Computed values

hcp scandium, (10-10) in-plane biaxial strain of +2.25% by WC => D(E) averaged from about 0.2 eV below to about 0.2 eV above E_F 2.038 states/eV per atom, avg. Fermi velocity v_F 2.278 10⁵ m/s, elastic strain energy 8.758 meV per atom, half-trace of the in-plane stress tensor (compression negative) 2.415 GPa